Simulation summary

Formula	Symmetry	Case	Functional	Result
Cu₄ZrHfMg₂	No. 123	-	r2SCAN	DOS near EF (about ±0.2 eV) 0.425 states/eV per atom
BaCaAs2	P-6m2	+2% uniaxial strain along [1-100], other dimensions held	HSE06	lowest optical phonon frequency at Γ (imaginary shown as negative) 93.99 cm-1
beta-platinic oxide	No. 58	-	WC	volume 10.7 A^3/atom
AuK₃S₂	No. 167	-	r2SCAN+D3(BJ)-ATM	me* 0.54 m_0
Sc4TiC4	I4/m	-	PBEsol	formation energy per atom -0.46 eV/atom
InNb₃	No. 223	-	PBEsol+DMFT	largest lasting magnetic moment of any d shell in the paramagnetic regime 0.212 Bohr magnetons; largest instantaneous d-shell moment m_inst 1.756 Bohr magnetons; quasiparticle mass renormalisation 1.154
barium hexafluoronickelate(IV)	No. 166	+2% strain applied along the [1-100] axis	PBEsol	strain energy per atom 0.863 meV/atom; uniaxial tensile stress (negative in compression) 0.956 GPa
CuPtW	No. 129	-	r2SCAN	resistivity ρ at 300 K 12.1 μΩ-cm